First-principles data

[rev-vdW-DF2] substitutional Te on the Se site in freestanding GaSe monolayer (remark: not checked against measurements): formation energy of the neutral defect relative to solid Te and solid Se = 0.57 eV
[r2SCAN+rVV10] Cl-covered monoclinic HfO₂(-111), 9.2 Cl atoms/nm², top Hf atom (originally bonded to 4 O and 3 Cl) carrying 1 CH3CN, 1.31 nm² cell (remark: includes the strain of a crowded layer): Bader charge of the Hf atom = 2.52 e, total Bader charge of the ligands = 0.07 e, displacement of the Hf atom away from the surface = 3.75 angstrom, bond length from the Hf atom to its nearest bonded surface atom = 2.43 angstrom, remaining surface coordination of the Hf atom, ligands excluded = 3
[scalar-relativistic r2SCAN] an isolated pair of neutral Cd and Ba atoms, lowest electronic state found, spin-unrestricted: total spin squared ⟨S²⟩ at an interatomic distance of 0.8 Å = 6.01, total spin squared ⟨S²⟩ at an interatomic distance of 0.9 Å = 2.02, total spin squared ⟨S²⟩ at an interatomic distance of 1 Å = 2.02, total spin squared ⟨S²⟩ at an interatomic distance of 1.1 Å = 2.03, total spin squared ⟨S²⟩ at an interatomic distance of 1.2 Å = 2.02, total spin squared ⟨S²⟩ at an interatomic distance of 1.3 Å = 2.02
[rev-vdW-DF2] CH₃C adlayer on the Si-terminated C54 TiSi₂(111) surface, 1.36 nm² cell: φ (coverage 0.7 nm⁻²) = 4.53 eV, Δq_Bader per adsorbate (mean, negative for electron gain) at 0.7 nm⁻² = -1.72 e, φ (coverage 2.9 nm⁻²) = 4.22 eV, Δq_Bader per adsorbate (mean, negative for electron gain) at 2.9 nm⁻² = -1.76 e, φ (coverage 4.4 nm⁻²) = 4.08 eV, Δq_Bader per adsorbate (mean, negative for electron gain) at 4.4 nm⁻² = -1.77 e